Computed values

## oxygen on Rh(111), after 30 L of O2 at 300 K
kinetic Monte Carlo on the mean of r²SCAN and BEEF-vdW results
atomic oxygen coverage Θ: 0.36 ML

## oxygen on Mo(110), after 30 L of O2 at 450 K
kinetic Monte Carlo on r²SCAN results
atomic oxygen coverage Θ: 0.46 ML